Formula & Symmetry & System & Functional & Result \\
\hline
monoclinic magnesium vanadium oxide Mg3VO4 & P2/c, no. 13 & - & r2SCAN+U & B0 171 GPa \\
monoclinic scandium tin oxide Sc2SnO5 & C2/c, no. 15 & spin polarisation off & r2SCAN+rVV10 & ΔEf -3.1 eV/atom \\
InW3O9 & Cm & no spin & r²SCAN & ΔEf -2.2 eV/atom \\
rhombohedral nickel aluminum oxide Ni12AlO26 (0001) & R-3, no. 148 & - & r²SCAN & work function φ 8.7 eV \\
trigonal scandium titanium ruthenium oxide ScTiRuO6 & P312, no. 149 & - & r2SCAN+U & theoretical smallest valence-to-conduction band separation at the same k-point 1.23 eV \\
MnFeCoSi & F-43m & - & r²SCAN & B0 238 GPa \\
Bi2Zn2Mn3In4Te7Se & Pmm2 & - & r2SCAN+rVV10 & cell volume per atom 33 A^3/atom \\
tetragonal Ti-Mo-Al compound Ti5MoAl2 & I4/mmm, no. 139 & - & r²SCAN & net magnetization 0.4 μB per atom \\